DFT results

compound  system  method  remark  result
clean Mo(110)  reaction [C5H13O2Si]* + Mo(PhEt)2 → [C5H13O2Si]Mo(PhEt)* + PhEt (Mo(PhEt)2 = bis(ethylbenzene)molybdenum) at a full inhibitor layer of trimethoxy(propyl)silane (bound by Si(nPr)(OMe)3 → SiC5H13O2* + CH2O* + ½ H2; 2.0 per nm²), 1.54 nm² cell, gas at 10 Pa  transition-state theory on optB88-vdW//r²SCAN+rVV10  not checked against measurements; from a constrained structure, not a true saddle; with estimated vibrations  common logarithm of the net per-site reaction rate in s⁻¹ at 150 °C, competition from other reactions ignored -8.7; common logarithm of the net per-site reaction rate in s⁻¹ at 250 °C, competition from other reactions ignored -7.3; common logarithm of the net per-site reaction rate in s⁻¹ at 350 °C, competition from other reactions ignored -6.4
a-Al$_{2}$O$_{3}$ (7.2 OH/nm²)  reaction O-[C3H9Si]* + HfCl4 → O-HfCl3* + [C3H9Si]Cl at a full inhibitor layer of (dimethylamino)trimethylsilane (bound by SiMe3(NMe2) + H* → SiC3H9* + C2H7N; 2.7 per nm²), 1.11 nm² cell, gas at 10 Pa  transition-state theory on HSE06-D3(BJ)//r²SCAN+rVV10  not checked against measurements; one patch of a glass that a learned potential made; the slab has a lower form; with estimated vibrations  common logarithm of the net per-site reaction rate in s⁻¹ at 150 °C, competition from other reactions ignored -6.1; common logarithm of the net per-site reaction rate in s⁻¹ at 250 °C, competition from other reactions ignored -5.2; common logarithm of the net per-site reaction rate in s⁻¹ at 350 °C, competition from other reactions ignored -4.6
a-SiO$_{2}$ (4.1 OH/nm²)  reaction O-H* + Ru(cymene)(chd) → O-Ru(cymene)(chd·H)* (Ru(cymene)(chd) = (1,3-cyclohexadiene)(p-cymene)ruthenium), 1.45 nm² cell, gas at 10 Pa  transition-state theory on HSE06-D3(BJ)//r²SCAN+rVV10  r2SCAN+rVV10 missed its lab check on sticking probabilities; a lower path may exist; one patch of a glass that a learned potential made; the product can fall back, so it assumes a further step that takes 1 s; the saddle may be that of another motion; the slab has a lower form  common logarithm of the net per-site reaction rate in s⁻¹ at 150 °C, competition from other reactions ignored -4.3; common logarithm of the net per-site reaction rate in s⁻¹ at 250 °C, competition from other reactions ignored -6.4; common logarithm of the net per-site reaction rate in s⁻¹ at 350 °C, competition from other reactions ignored -8.0; common logarithm of the net per-site reaction rate in s⁻¹ at 450 °C, competition from other reactions ignored -9.1
amorphous Si3N4 with 4.3 NH2 and 4.3 NH per nm²  reaction [C2H3O2]* + HfCl4 → Cl* + [C2H3O2]HfCl3 at a full inhibitor layer of acetic acid (bound by AcOH + NH2* → C2H3O2* + NH3; 4.3 per nm²), less one molecule per cell,, 1.16 nm² cell, gas at 10 Pa  transition-state theory on r²SCAN+rVV10  not checked against measurements; its edge-sharing tetrahedra may be unusually reactive; one patch of a glass that a learned potential made; the slab has a lower form; with estimated vibrations  common logarithm of the net per-site reaction rate in s⁻¹ at 150 °C, competition from other reactions ignored -15.7; common logarithm of the net per-site reaction rate in s⁻¹ at 250 °C, competition from other reactions ignored -10.2; common logarithm of the net per-site reaction rate in s⁻¹ at 350 °C, competition from other reactions ignored -6.5
bare Cu(111)  reaction [C5H4N]* + Hf(NEtMe)4 → NEtMe* + [C5H4N]Hf(NEtMe)3* (Hf(NEtMe)4 = tetrakis(ethylmethylamido)hafnium) at a full inhibitor layer of pyridine (bound by pyridine → C5H4N* + ½ H2; 4.7 per nm²), 1.48 nm² cell, gas at 10 Pa  transition-state theory on optB88-vdW//r²SCAN+rVV10  not checked against measurements; a surface atom is drawn up, over an unknown barrier; from a constrained structure, not a true saddle; the final products' energy is unknown; with estimated vibrations  common logarithm of the net per-site reaction rate in s⁻¹ at 150 °C, competition from other reactions ignored -35.2; common logarithm of the net per-site reaction rate in s⁻¹ at 250 °C, competition from other reactions ignored -29.3; common logarithm of the net per-site reaction rate in s⁻¹ at 350 °C, competition from other reactions ignored -25.2
clean C54-TiSi$_{2}$(001) surface  reaction RuCpEt(CO)2 → Ru(C5H5)Et(CO)* + CO* (RuCpEt(CO)2 = dicarbonyl(cyclopentadienyl)(ethyl)ruthenium), 1.57 nm² cell, gas at 10 Pa  transition-state theory on r²SCAN+rVV10  this method missed its lab check on sticking probabilities; a higher saddle may lie on the way; includes a rearrangement of the surface; other bonds change too; the adsorbed molecule has a nearly broken bond; the product can fall back, so it assumes a further step that takes 1 s; the slab has a lower form  common logarithm of the net per-site reaction rate in s⁻¹ at 150 °C, competition from other reactions ignored 0.0; common logarithm of the net per-site reaction rate in s⁻¹ at 250 °C, competition from other reactions ignored 0.0; common logarithm of the net per-site reaction rate in s⁻¹ at 350 °C, competition from other reactions ignored -0.1; common logarithm of the net per-site reaction rate in s⁻¹ at 450 °C, competition from other reactions ignored -0.1
clean Ru(0001)  reaction [C3H7O]* + HfCl4 → Cl* + [C3H7O]HfCl3* at a full inhibitor layer of isopropanol (bound by iPrOH → C3H7O* + ½ H2; 3.8 per nm²), less one molecule per cell,, 1.57 nm² cell, gas at 10 Pa  transition-state theory on r²SCAN+rVV10  not checked against measurements; a higher saddle may lie on the way; an unconfirmed saddle; the product can fall back, so it assumes a further step that takes 1 s; the separated products may be too high; with estimated vibrations  common logarithm of the net per-site reaction rate in s⁻¹ at 150 °C, competition from other reactions ignored -2.2; common logarithm of the net per-site reaction rate in s⁻¹ at 250 °C, competition from other reactions ignored -1.8; common logarithm of the net per-site reaction rate in s⁻¹ at 350 °C, competition from other reactions ignored -1.5
bare Pt(111)  reaction MoO2Cl2 → MoO2Cl* + Cl* at a full inhibitor layer of trimethoxy(propyl)silane (bound by Si(nPr)(OMe)3 → SiC6H15O3* + ½ H2; 1.8 per nm²), 1.67 nm² cell, gas at 10 Pa  transition-state theory on r²SCAN+rVV10  not checked against measurements; from a constrained structure, not a true saddle; the product can fall back, so it assumes a further step that takes 1 s; the top may be a constrained point on the way into the layer; with estimated vibrations  common logarithm of the net per-site reaction rate in s⁻¹ at 250 °C, competition from other reactions ignored 0.6; common logarithm of the net per-site reaction rate in s⁻¹ at 400 °C, competition from other reactions ignored -2.4; common logarithm of the net per-site reaction rate in s⁻¹ at 550 °C, competition from other reactions ignored -4.3
a-TiO$_{2}$ (4.1 OH/nm²)  reaction O-H* + Ru(tmm)(CO)3 → O-Ru(CO)3(tmm·H)* (Ru(tmm)(CO)3 = tricarbonyl(trimethylenemethane)ruthenium) at a full inhibitor layer of acetylacetone (enol) (bound by Hacac + OH* → C5H7O2* + H2O; 2.0 per nm²), 1.46 nm² cell, gas at 10 Pa  transition-state theory on ωB97M-V//r²SCAN+rVV10  not checked against measurements; from a constrained structure, not a true saddle; one patch of a glass that a learned potential made; the product can fall back, so it assumes a further step that takes 1 s; with estimated vibrations  common logarithm of the net per-site reaction rate in s⁻¹ at 150 °C, competition from other reactions ignored -10.6; common logarithm of the net per-site reaction rate in s⁻¹ at 250 °C, competition from other reactions ignored -11.0; common logarithm of the net per-site reaction rate in s⁻¹ at 350 °C, competition from other reactions ignored -11.5
Si(100)-(2×1) with H-Si-Si-H surface dimers (one H per dimer atom)  reaction Si-H* + SiH4 → Si-SiH3* + H2, 1.18 nm² cell, gas at 10 Pa  transition-state theory on rev-vdW-DF2//r²SCAN+rVV10  this method missed its lab check on sticking probabilities; with estimated vibrations  common logarithm of the net per-site reaction rate in s⁻¹ at 150 °C, competition from other reactions ignored -24.5; common logarithm of the net per-site reaction rate in s⁻¹ at 250 °C, competition from other reactions ignored -19.4; common logarithm of the net per-site reaction rate in s⁻¹ at 350 °C, competition from other reactions ignored -15.9; common logarithm of the net per-site reaction rate in s⁻¹ at 450 °C, competition from other reactions ignored -13.4
bare TiN(100)  reaction acetone → C3H5O* + H* (by C-H scission, on the surface's metal atoms), 1.16 nm² cell, gas at 10 Pa  transition-state theory on rev-vdW-DF2//r²SCAN+rVV10  this method missed its lab check on sticking probabilities; assumes that the H is carried off  common logarithm of the net per-site reaction rate in s⁻¹ at 150 °C, competition from other reactions ignored 0.3; common logarithm of the net per-site reaction rate in s⁻¹ at 250 °C, competition from other reactions ignored 0.1; common logarithm of the net per-site reaction rate in s⁻¹ at 350 °C, competition from other reactions ignored 0.1; common logarithm of the net per-site reaction rate in s⁻¹ at 450 °C, competition from other reactions ignored 0.0
amorphous Ta2O5 with 4.7 OH per nm²  reaction O-H* + Ru(tmm)(CO)3 → O-Ru(CO)3(tmm·H)* (Ru(tmm)(CO)3 = tricarbonyl(trimethylenemethane)ruthenium) at a full inhibitor layer of acetic acid (bound by AcOH + OH* → C2H3O2* + H2O; 3.9 per nm²), less one molecule per cell,, 1.27 nm² cell, gas at 10 Pa  transition-state theory on ωB97M-V//r²SCAN+rVV10  not checked against measurements; one patch of a glass that a learned potential made; the product can fall back, so it assumes a further step that takes 1 s; the slab has a lower form; with estimated vibrations  common logarithm of the net per-site reaction rate in s⁻¹ at 150 °C, competition from other reactions ignored -4.7; common logarithm of the net per-site reaction rate in s⁻¹ at 250 °C, competition from other reactions ignored -6.4; common logarithm of the net per-site reaction rate in s⁻¹ at 350 °C, competition from other reactions ignored -7.7
AlN(0001) fully covered by NH$_{2}$ and NH$_{3}$ in a 3:1 ratio, one per top Al site  reaction AcOH → C2H3O2* + H* (AcOH = acetic acid), 1.00 nm² cell, gas at 10 Pa  transition-state theory on r²SCAN+rVV10  this method missed its lab check on sticking probabilities; the polar slab has an unscreened field; the product can fall back, so it assumes a further step that takes 1 s  common logarithm of the net per-site reaction rate in s⁻¹ at 150 °C, competition from other reactions ignored -3.5; common logarithm of the net per-site reaction rate in s⁻¹ at 250 °C, competition from other reactions ignored -5.3; common logarithm of the net per-site reaction rate in s⁻¹ at 350 °C, competition from other reactions ignored -6.6; common logarithm of the net per-site reaction rate in s⁻¹ at 450 °C, competition from other reactions ignored -7.4
clean W(110)  reaction Mo(cht)(CO)3 → Mo(cht)(CO)2* + CO* (Mo(cht)(CO)3 = tricarbonyl(cycloheptatriene)molybdenum) at a full inhibitor layer of 3-hexyne (bound by hexyne → C6H9* + ½ H2; 3.4 per nm²), less one molecule per cell,, 1.48 nm² cell, gas at 10 Pa  transition-state theory on rev-vdW-DF2//r²SCAN+rVV10  not checked against measurements; a spectator ligand has slipped on or left its metal; from a constrained structure, not a true saddle; the rate leaves out the wait in a deeper state, so may be far too fast; the top may be a constrained point on the way into the layer; with estimated vibrations  common logarithm of the net per-site reaction rate in s⁻¹ at 150 °C, competition from other reactions ignored -2.3; common logarithm of the net per-site reaction rate in s⁻¹ at 250 °C, competition from other reactions ignored -2.8; common logarithm of the net per-site reaction rate in s⁻¹ at 350 °C, competition from other reactions ignored -3.1
m-ZrO$_{2}$($\bar{1}$11) hydroxylated with 4.5 bridging OH nm⁻²  reaction Si(nPr)(OMe)3 → Si(nPr)(OMe)2* + OMe* (Si(nPr)(OMe)3 = trimethoxy(propyl)silane), 1.33 nm² cell, gas at 10 Pa  transition-state theory on ωB97M-V//r²SCAN+rVV10  r2SCAN+rVV10 missed its lab check on sticking probabilities; includes a rearrangement of the surface; the product can fall back, so it assumes a further step that takes 1 s; with estimated vibrations  common logarithm of the net per-site reaction rate in s⁻¹ at 150 °C, competition from other reactions ignored -4.4; common logarithm of the net per-site reaction rate in s⁻¹ at 250 °C, competition from other reactions ignored -3.6; common logarithm of the net per-site reaction rate in s⁻¹ at 350 °C, competition from other reactions ignored -4.3; common logarithm of the net per-site reaction rate in s⁻¹ at 450 °C, competition from other reactions ignored -6.4